DFT results

According to PBEsol, wz-GaN:Ca,Ta with 8.33% Ca and 4.17% Ta as percentages of all cation sites (no applied stress, one quasirandom Ga42Ca4Ta2N48 supercell, lowest-energy route found for polarity inversion of 48 f.u., path unconstrained) (remark: not checked against measurements) has a switching barrier of 90.4 meV per formula unit.

According to LAK on r2SCAN geometries, an O atom (bonded to 4 In; 2.93 Å from the defect) at interstitial H (charge -1; as a hydroxyl; nearest metals In at 2.7 Å, In at 2.8 Å, In at 2.9 Å, In at 3.0 Å and Zn at 3.1 Å) in amorphous mixed oxide of indium, gallium and zinc in the atomic proportions 3:1:1 (remark: such values missed their lab check; a learned potential made the glass; metals trap two of the electrons, and in HSE06 such forms are almost never as stable as charge +1; includes a lasting rearrangement of the glass) has a quadrupole coupling C_Q of ¹⁷O of 2.41 MHz.

According to HSE06, a substitutional nitrogen impurity (N_O) in low-density (5.53 g cm⁻³) amorphous InGaZnO4 (in place of O that had bonds to Zn (1.82 Å), Ga (1.90 Å) and In (2.21 and 2.49 Å), n-type limit (EF at CBM), ½N2 and ½O2 reservoirs) (remark: a learned potential made the glass; not checked against measurements, and a related check on crystals missed; a single hole may be bound too weakly; one site in one model) has a formation energy (charge 0) of 4.70 eV.

According to PBE0-D3(BJ), the gas-phase reaction Al(CH2SiMe3)Cl2 → AlCl2 + CH2SiMe3 has a Al-C distance to the leaving ligand in the reactant of 1.915 Å, a total Wiberg-Mayer bond order to the leaving ligand of 0.84, a relaxed force constant of the bond that breaks of 250 N/m, a Bader charge on the leaving ligand in the reactant of -0.70 e and an electronic dissociation energy to unrelaxed fragments of 393 kJ/mol.

According to r2SCAN+rVV10, a Pca2_1 Hf0.5Zr0.5O2 (111) slab in vacuum (5 cation layers) (polar axis c, Hf and Zr in alternate planes, with 1 × (3 O replaced by 2 N) on each face per 45 Å² cell) (remark: not checked against measurements; the k-mesh can miss a band edge) has an ionisation energy (polarization's positive face) of 4.79 eV, an ionisation energy (polarization's negative face) of 6.08 eV, an electron affinity (polarization's positive face) of 2.03 eV, an electron affinity (polarization's negative face) of 3.32 eV and a theoretical band gap (counting any surface states) of 2.76 eV.

According to PBEsol ΔSCF on r2SCAN+rVV10 geometries, a C atom (in C8H10O2Ru; bonded to 2 H, C and Ru; one of 2 alike) of the adsorbed product of the step Ru(dmbd)(CO)3 → Ru(dmbd)(CO)2* + CO* (dmbd = 2,3-dimethylbutadiene) on bare Pt(111) slab (at a coverage of 0.94/nm²) (remark: not checked against measurements; the program warned about the relaxation's electronic state; the product may have lower forms) has a core-level C 1s binding-energy shift (relative to C bonded to 2 H, C and Ru in gaseous Ru(dmbd)(CO)3, after adding the adsorbate-free surface's work function) of -0.72 eV.

According to r2SCAN+rVV10, polar orthorhombic (Pca21) HfO2 with In on 6.25% of the cation sites and compensating vacancies on 1.56% of the O sites ((111) film at 0% biaxial strain, one quasi-random Hf30In2O63 cell) has a volume per cation site of 33.31 Å³, a mean polar displacement of the anions from their fluorite sites of 0.268 Å and a mean in-plane stress (positive if tensile) of 0.2 GPa.

According to r2SCAN+rVV10//rev-vdW-DF2, the reaction Mo((CH3)3CN)2(N(CH3)2)2* → Mo((CH3)3CN)(N(CH3)2)2* + (CH3)3CN* on Mo(110) precovered with 9.1 NH per nm² (1.75 nm² cell) (remark: the same calculation in rev-vdW-DF2 missed its lab check on clean surfaces' barriers; the layer rearranges into a higher form than its reference, and a lower one may exist) has an energy of the transition state relative to the gas-phase reactant of -0.35 eV.

At the HSE06 level, ZrO2 with the monoclinic P21/c structure and dual cation substitution by Mg (3.12%) and W (3.12%) (stress-free, Zr30MgWO64 SQS supercell, one configuration) (remark: not checked against measurements) shows a mean optical permittivity of 4.53.

According to PBEsol, polar orthorhombic HfO2 (space group 29) with a cation-site Ce fraction of 6.25% ((111) layer under equibiaxial strain of 0%, one Hf30Ce2O64 special quasi-random cell, domain-wall-free polarization reversal through the tetragonal phase) (remark: the same calculation in r2SCAN+rVV10 missed its lab check; real films switch at far lower fields) has an intrinsic coercive field from the path's steepest slope (forward) of 15.5 MV/cm and an intrinsic coercive field from the path's steepest slope (backward) of 15.4 MV/cm.

According to r²SCAN, an O atom (bonded to 4 In; to 3 In without the defect; 3.63 Å from the defect) at interstitial H (charge -1; as a hydroxyl; nearest metals In at 2.4 Å, Zn at 2.6 Å, In at 2.8 Å, In at 2.8 Å and In at 3.1 Å) in amorphous mixed oxide of indium, gallium and zinc in the atomic proportions 4:1:1 (remark: not checked against measurements; a learned potential made the glass; metals trap two of the electrons, and in HSE06 such forms are almost never as stable as charge +1; includes a lasting rearrangement of the glass; without the cell's charged background, about 0.2 eV higher per unit of positive charge; with the core hole its sign may differ) has an initial-state O 1s binding-energy shift (relative to its element's mean in the defect-free film) of -0.41 eV and an initial-state O 1s binding-energy shift (relative to the same atom without the defect) of 0.07 eV.

At the harmonic transition-state theory on r2SCAN+rVV10//rev-vdW-DF2 level, the decomposition step of surface-bound cyclic CH2CH2CH2CHCH to cyclic CH2CH2CHCHCH plus adsorbed H on Ni/Si-terminated NiSi(111) (remark: the same calculation in rev-vdW-DF2 missed its lab check on barriers) shows a log10 of the forward rate constant in s⁻¹ (200 °C) of 1.9, a log10 of the forward rate constant in s⁻¹ (300 °C) of 3.9, a log10 of the forward rate constant in s⁻¹ (400 °C) of 5.4, a log10 of the backward rate constant in s⁻¹ (300 °C, per site at unit coverages) of -3.4 and a log10 of the reaction probability per collision from the gas (300 °C) of 0.0.

At the transition-state theory on rev-vdW-DF2//r2SCAN+rVV10 level, the reaction MoCl5 → MoCl4* + Cl* at a full inhibitor layer of butanethiol (bound by BuSH + OH* → C4H9S* + H2O; 2.7 per nm²) on a-TiO2 with a surface OH coverage of 4.1 per nm² (supercell area 1.46 nm², p_gas = 10 Pa) (remark: not checked against measurements; from a constrained structure, not a true saddle; one patch of a glass that a learned potential made; with estimated vibrations) shows a log10 of the rate constant of the reaction from the adsorbed state in s⁻¹ (400 °C) of 5.0.

At the r2SCAN ΔSCF on r2SCAN+rVV10 geometries level, a surface Hf atom (bonded to 6 O, and to Cl of the adsorbate; 1.5 Å below the adsorbate-free surface's top heavy atom) beside reacted HCl (split into Cl (on Hf) and H (on O)) on hydroxylated (-111) surface of monoclinic HfO2 with 2.3 terminal and 2.3 bridging OH groups per nm² (at a coverage of 0.76/nm²) (remark: its lab check passed, but had no case like this; its calibration, in a metal, may not carry over; other products may be lower; less sure for a transition metal in a compound) shows a core-level Hf 4f7/2 binding energy (from the vacuum level of the adsorbate-free surface, calibrated to one measured line) of 21.41 eV.

According to RPBE on r2SCAN+rVV10 geometries, WZ Ga0.67Sc0.33N(0001) between N-terminated WN(0001) plates with no voltage across them (WN of NiAs structure type constrained to the film's in-plane cell, ordered alloy 8 cationic layers thick with minority cations along zigzag chains, one domain, sharp interfaces) (remark: not checked against measurements; an electrode reconstructed) has an out-of-plane electric field in the film (negative if it opposes the polarization) of -2.5 MV/cm.

At the ωB97M-V/SMD//B3LYP-D4 level, the aqueous cleavage of the Sn-O bond of Sn(OH)3-OGa(OH)2(H2O) (a cluster model of an oxide of In, Ga, Zn or Sn, such as IGZO or ITO) by HCl (3 further explicit waters, etchant at 1 mol/L, its parts already together, a path on which the metal first binds the new group) (remark: this method missed its lab check; includes the metal's uptake of water; the metal may hold too few waters; forms with a further bridge, which can be much lower, were left out) shows an electronic energy of the product complex relative to the separated reactants of -146.2 kJ/mol.

According to ωB97M-V//r2SCAN+rVV10, phenol adsorbed on hydroxylated monoclinic ZrO2(-111), with 4.5 bridging OH per nm² (non-dissociative adsorption, θ = 0.75 nm⁻²) (remark: not checked against measurements; at best metastable, as a reacted form is lower in r2SCAN+rVV10; a bond of the surface opens) has an adsorption energy (negative if bound) of -1.60 eV.

According to RPBE//rev-vdW-DF2, dissociation of adsorbed SiH3OC(CH3)(CHC(CH3)(O)) into acac* and SiH3* on Rh(211) (acac: acetylacetonate) (remark: not checked against measurements; a lower, chelated state may have been missed; a bond is so stretched that an adsorbate may be little more than its pieces) has a reaction energy (each species adsorbed separately) of -1.61 eV.

According to ωB97M-V//ωB97X-D3(BJ), the gas-phase abstraction ScCl3 + SiH3 → ScCl2 + SiH3Cl (remark: this method missed its lab check on activation energies; the saddle lies below the separated products) has an activation enthalpy at 298 K (from separated reactants, doublet path) of -26.4 kJ/mol.

According to r²SCAN, oxygen interstitial (O_i) in amorphous In2O3 (at a site where it rests at charge 0 as a peroxide ion, with O bonded to In at 2.18 Å, In at 2.49 Å, In at 2.54 Å, and O bonded to In at 2.11 Å, In at 2.36 Å, In at 2.45 Å, Fermi level at the conduction band minimum, against ½O2) (remark: a learned potential made the glass; not checked against measurements, and a related check on crystals missed; one site in one model) has a formation energy (charge 0) of 0.99 eV and a formation energy (charge -2) of -0.69 eV.

According to LAK on r2SCAN geometries, an O atom (bonded to 2 In and 2 Zn; 3.61 Å from the defect) at an O vacancy (charge 0; the missing O was bonded to 1 In and 3 Zn; nearest metals Zn at 1.7 Å, In at 1.9 Å, Zn at 2.1 Å, Zn at 2.4 Å and Zn at 3.2 Å) in amorphous In-Zn oxide (In:Zn = 1:3) (remark: such values missed their lab check; a learned potential made the glass; it may ionize in a larger cell) has a quadrupole coupling C_Q of ¹⁷O of -1.49 MHz.

According to transition-state theory on r2SCAN+rVV10 (no better than guessing on published processes), the initial uptake of tetrakis(dimethylamido)hafnium after the inhibitor (dimethylamino)trimethylsilane (100 Pa; a layer with a one-molecule gap in each cell wherever it stays) on bare tungsten(110) versus amorphous InGaZnO4, OH coverage 6.9 nm⁻² (precursor pressure of 10 Pa) (remark: this method missed its lab check on sticking probabilities; first steps on ideal surfaces, not a film's selectivity; one patch of a glass that a learned potential made; the slab has a lower form; this approach missed its lab check on selectivity; uptake on InGaZnO4 may be too low; uptake on W(110) may be too high) has a log10 of the uptake rate on W(110) over that on InGaZnO4 (150 °C) of 13.4, a log10 of the uptake rate on W(110) over that on InGaZnO4 (250 °C) of 12.9 and a log10 of the uptake rate on W(110) over that on InGaZnO4 (350 °C) of 12.5.

According to PBE0-D3(BJ)//ωB97X-D3(BJ), the gas-phase dissociative electron attachment e⁻ + AlH2(nBu) → AlH(nBu) + H⁻ (remark: not checked against measurements) has a thermochemical threshold energy at 0 K of 2.81 eV.

At the r²SCAN level, the 9 O atoms (those within 4 Å of the defect) at interstitial H (charge -1; as H on metal; nearest metals Zn at 1.6 Å, Zn at 1.7 Å, Zn at 2.9 Å, In at 2.9 Å and Ga at 3.0 Å) in amorphous In-Ga-Zn oxide (In:Ga:Zn = 5:1:3) (remark: not checked against measurements; a learned potential made the glass; usually not the lowest form at this charge; without the cell's charged background, about 0.2 eV higher per unit of positive charge) shows a mean initial-state O 1s binding-energy shift (relative to the same atoms without the defect) of -0.12 eV.

At the ωB97M-V//ωB97X-D3(BJ) level, gaseous TaF2(OH) (name: difluoro(hydroxo)tantalum) shows a change in the cation's energy on relaxing from the neutral's geometry of -0.11 eV.

According to RPBE at r2SCAN's lattice, the H interstitial (H_{i}) in beta-Ga2O3 (space group C2/m, no. 12) (charge +1, Cs symmetry, local vibrational mode: the 2nd highest of 3, a bend or wag of H across its bond to O) has a harmonic wavenumber of 1376 cm-1.

According to r2SCAN + T-matrix and Boltzmann transport, substitutional H (HC) in cubic diamond (C) (neutral, off-center H, 1 unpaired electron, defect concentration 1×10²⁰ cm⁻³) (remark: this method missed its lab check; leaves out scattering by the defect's spin or reorientation) has a lattice thermal conductivity at 300 K (free paths limited by boundaries to 20 nm) of 61.9 W/(m K), a lattice thermal conductivity at 300 K (free paths limited by boundaries to 100 nm) of 164 W/(m K) and a lattice thermal conductivity at 300 K (free paths limited by boundaries to 1000 nm) of 344 W/(m K).

At the r2SCAN+rVV10//rev-vdW-DF2 level, an adlayer of CuCp on Al-terminated θ-CuAl2(001) (1.83 nm² cell) (remark: not checked against measurements; the surface itself rearranges) shows a mean formation energy per adsorbate (3.8 per nm², against Cu(s), CH4(g) and H2(g)) of 6.26 eV, a mean formation energy per adsorbate (4.4 per nm², against Cu(s), CH4(g) and H2(g)) of 6.39 eV, a mean formation energy per adsorbate (4.9 per nm², against Cu(s), CH4(g) and H2(g)) of 6.60 eV and a mean formation energy per adsorbate (5.5 per nm², against Cu(s), CH4(g) and H2(g)) of 6.70 eV.

At the HSE06 (partly with r2SCAN force constants) + T-matrix and Boltzmann transport level, a Sc-on-Sn substitution (ScSn) in rutile SnO2 (direction-averaged, defect charge -1, carrier-phonon scattering not included) (remark: the same calculation in r2SCAN missed its lab check on dopants that give free carriers; the defect's scattering is probably a little low) shows a threshold defect concentration (lowering the lattice thermal conductivity at 300 K by 10%) of 9e+19 cm⁻³.

At the PBEsol level, perovskite-phase BaSnO3 (I4/mcm film in (001) orientation, strained -1% along both in-plane directions, a ≤ b in the pseudocubic basis) (remark: the same calculation in r2SCAN+rVV10 missed its lab check; functionals give different space groups; r2SCAN+rVV10 missed a lab check of how strain shifts anatase's soft mode) shows a soft-mode frequency along a of 130 cm-1, a soft-mode frequency along b of 130 cm-1, a soft-mode frequency along c of 135 cm-1, a soft-mode share of the ionic permittivity along a of 0.33, a soft-mode share of the ionic permittivity along b of 0.33 and a soft-mode share of the ionic permittivity along c of 0.26.

At the PBEsol level, the band of the O-H stretch of hydrogen-bonded OH bonded to Si (the 3rd highest in wavenumber of 3 such; one mode per cell) at the reacting site before the step O-H* + O-Hf(C5H5)(NMe2)2* → (O)2Hf(C5H5)(NMe2)* + HNMe2 (earlier: HfCp(NMe2)3 binds at O-H and loses NMe2 as HNMe2) on OH-terminated amorphous SiO2 (4.1 OH nm⁻²) (simulation cell of 1.5 nm²) (remark: such values missed their lab check in r2SCAN+rVV10; one small patch, and a learned potential made the glass) shows a harmonic wavenumber of 2714 cm-1.

At the r2SCAN+rVV10 level, the band of the antisymmetric Si-Cl stretch of Cl bonded to Si (one mode per cell) at the reacting site after the step SiH2Cl2(g) → SiHCl2* + H* (at the two atoms of one dimer (bare Si and bare C)) on bare Si(001) slab with the (2×1) reconstruction (simulation cell of 2.4 nm²) (remark: the product may have lower forms) shows a mean length of the stretching bonds of 2.052 Å and a Cartesian force constant between the bond's two atoms (along the bond) of 13.9 eV/Å².